NH₄I₃ (Pnma); r²SCAN+rVV10 shifted to the HSE06 gap; refractive index at long wavelengths 2.35; electronic permittivity 5.50; refractive index at 589 nm 2.70; birefringence at long wavelengths 0.868; birefringence at 589 nm 1.363; onset of direct absorption at 1 per μm 2.65 eV
K₃Ti₂Cl₉ (potassium titanium chloride) (Cmc2₁); r²SCAN+U+rVV10 shifted to the HSE06 gap; refractive index at long wavelengths 1.77; electronic permittivity 3.14; refractive index at 589 nm 1.82; birefringence at long wavelengths 0.028; birefringence at 589 nm 0.046; onset of direct absorption at 1 per μm 2.70 eV
MoO(SO4) (P-1); r²SCAN+U shifted to the HSE06 gap; refractive index at long wavelengths 2.26; electronic permittivity 5.13; birefringence at long wavelengths 1.141; birefringence at 589 nm 0.760; onset of direct absorption at 1 per μm 1.80 eV; computed onset above band gap 0.00 eV
Sn₂Se₃S (R3̄m); r²SCAN+rVV10 shifted to the HSE06 gap; refractive index at long wavelengths 2.85; electronic permittivity 8.10; refractive index at 589 nm 3.16; birefringence at long wavelengths 0.176; birefringence at 589 nm 0.195; onset of direct absorption at 1 per μm 1.86 eV
Ba2CuAsO (P21/m); r²SCAN+rVV10 shifted to the HSE06 gap; refractive index at long wavelengths 2.77; electronic permittivity 7.66; refractive index at 589 nm 3.45; birefringence at long wavelengths 0.442; birefringence at 589 nm 0.601; onset of direct absorption at 1 per μm 1.28 eV
GdTlPo₂ (R3̄m); r²SCAN+rVV10 shifted to the HSE06 gap; refractive index at long wavelengths 3.29; electronic permittivity 10.8; refractive index at 589 nm 4.17; birefringence at long wavelengths 0.029; birefringence at 589 nm 0.089; onset of direct absorption at 1 per μm 1.60 eV
Cs₃LiFeO₄ (cesium lithium iron oxide) (Cc); r²SCAN+U shifted to the HSE06 gap; refractive index at long wavelengths 1.86; electronic permittivity 3.46; refractive index at 589 nm 1.95; birefringence at long wavelengths 0.107; birefringence at 589 nm 0.162; onset of direct absorption at 1 per μm 2.69 eV
Tl₄PbI₆ (thallium lead iodide) (Pbam); r²SCAN+rVV10 shifted to the HSE06 gap; refractive index at long wavelengths 2.53; electronic permittivity 6.39; refractive index at 589 nm 2.75; birefringence at long wavelengths 0.023; birefringence at 589 nm 0.033; Abbe number 8.4